Computed values

Task: estimate the BLYP result for MgZn3O4 (space group Pmm2).
Answer: volume 12.7 Å³ per atom